Task: estimate the PBEsol ΔSCF on r2SCAN+rVV10 geometries result for a C atom (in C4H13MoN2; bonded to 3 H and N; 1.8 Å above the adsorbate-free surface's top heavy atom; one of 2 alike) of the adsorbed product of the step O-Mo(NMe2)3* → O-MoH(NMe2)2* + MeN=CH2 (earlier: Mo(NMe2)4 binds at O-H and loses NMe2 as HNMe2) on α-cristobalite SiO₂(101) with 4.9 Q³ silanols/nm² (coverage = 0.61/nm2) (remark: not checked against measurements; not fully relaxed in its magnetic state; the product may have lower forms).
Answer: core-level C 1s binding-energy shift (relative to C bonded to 3 H and N in gaseous Mo(NMe2)4) 0.23 eV